{"formula": "orthorhombic barium indium tantalum oxide Ba4InTaO8", "sg": "Cmmm", "xc": "DFT-r2SCAN", "mean Bader basin volume (Ba) [Å³]": 23.9, "mean Bader basin volume (In) [Å³]": 11.2, "mean Bader basin volume (Ta) [Å³]": 8.8, "mean Bader basin volume (O) [Å³]": 14.5}